r2SCAN run on Bi₂MgHfO₆ [P2₁/c], O 1s core level, reference: IrO2, in space group 136 finished: VBM-referenced binding energy (BE) = 528.10 eV, ΔBE = -1.90 eV, initial-state core-level shift = -2.95 eV, final-state contribution to the core-level shift = 1.05 eV